Calculated properties

the zirconium tantalum niobium nitride Zr2TaNbN4 [No. 25] was studied in r2SCAN+rVV10, where its density of states within about 0.2 eV of the Fermi level equals 0.306 states/eV per atom.